DFT results

When SbSI (Pnma) is measured, the density is 5.33 g/cm³ (308 K, X-ray). When paraelectric SbSI is calculated with r2SCAN+D4, the density ρ is 5.07 g cm⁻³ and the decomposition energy ΔEd (compound minus competing phases) is -33 meV/atom.
When tetragonal Sr2Ca2Bi2O [I4/mmm, #139] is calculated with r2SCAN meta-GGA, the density ρ is 5.69 g cm⁻³, the decomposition energy ΔEd (compound minus competing phases) is -54 meV/atom and the cohesive energy (E_coh) is 3.94 eV atom⁻¹.